Simulation summary

- LaYSc2O6 (Pm), at 4.5 GPa: DFT-PBE longest distance from Sc to its first shell of neighbours 2.381 Å, change in volume -4.134 %
- ordered Sc0.75Al0.25N (Pm, no. 6), (010) biaxial strain, ε = -3%: DFT-PBE longest distance from Sc to its first shell of neighbours 2.210 Å, strain normal to the (010) plane 3.759 %